First-principles data

formula	space group	case	theory	result
anatase TiO2	I41/amd	-1.2% uniaxial strain along [001]	rev-vdW-DF2	strain energy 0.596 meV atom⁻¹; uniaxial stress (tension positive) -1.423 GPa
tetragonal CeO2	P42/mnm	-	DFT-LDA	energy relative to anatase -39.26 meV atom⁻¹